DFT results

monoclinic HfO2, lanthanum–tantalum complex (La_Hf–Ta_Hf), charge -1, spin 1/2, about C1 symmetry, nucleus: O with 1 Ta at 2.04 Å and 2 Hf at 2.08 to 2.13 Å, 2.04 Å from the atom with the most spin; HSE06; ¹⁷O Fermi contact term: 3.83 MHz; ¹⁷O anisotropic HFCC A_aniso (A∥ = A_iso + 2A_aniso): -3.45 MHz; Voronoi spin population of the atom: 0.035 electrons; site-projected net spin of s character (PAW sphere): -0.001 electrons; PAW-sphere p spin population of the atom: 0.003 electrons